DFT results

compound	case	theory	remark	partial charge of the reacting O atom at the transition state from Bader analysis [e]	partial charge of the reacting Si atom at the transition state from Bader analysis [e]	partial charge of the reacting Ge atom at the transition state from Bader analysis [e]	partial charge of the reacting H atom at the transition state from Bader analysis [e]
dehydrated amorphous SiO2 with 1.4 free OH groups per nm² and strained, exposed Si atoms	reaction Ge2H6 → GeH2(GeH3)* + H* (opening one of the surface's Si-O bonds), 1.45 nm² supercell	r²SCAN+rVV10	one patch of a glass that a learned potential made; the slab has a lower form	-1.58	3.26	1.11	-0.66